Calculated properties

Task: estimate the r2SCAN molecular dynamics result for the recoil ejection of SiF from the surface of F-modified (100) Si (2×1 reconstruction, starting termination of 1 OH + 1 H per dimer, OH on one side of the row only, 0.8 F-for-OH substitutions per nm²) (kick along the outward normal to the group SiF as a whole, which has 3 Si-Si bonds to the surface and whose Si lies 2.11 Å below the highest atom, 1.18 nm² cell at 0 K, one trajectory after a recoil of 8.701 eV).
Answer: E_kin,⊥(SiF) at t = 101.8 fs 0.97 eV and E_kin,⊥(SiF) at t = 128.8 fs 0.69 eV